Simulation summary

Task: estimate the MACE-MPA-0 (machine-learned potential) result for the (110) face of Ba<sub>2</sub>Cd (space group I4/mmm) (slab thickness = 8.9 Å).
Answer: surface energy 0.32 J/m2

Task: estimate the r2SCAN result for the (100) face of La<sub>4</sub>Ag<sub>3</sub>Sn (space group I4/mmm) (slab thickness = 10.8 Å).
Answer: work function 2.96 eV